formula, space group, system, method, remark, work function [eV]
CuP2, P21/c, "(001) surface, 10.3 Å film", PBEsol+D3(BJ), -, 5.25
TiV6Mo5, -, "slab model of the (010) surface, ~13 Å slab cut parallel to {110} of the cubic parent structure, with Mn occupying the outermost V sites", r²SCAN, doubtful, 4.48